Simulation summary

[HSE] Ag2MgF8 in I422: cell volume per atom = 13.2 Å3/atom
[SevenNet-0 (machine-learned potential)] UIrGa5 in P4/mmm, +0.5% uniaxial strain along [100] (remark: without LO-TO splitting): highest Γ-point phonon frequency = 217 1/cm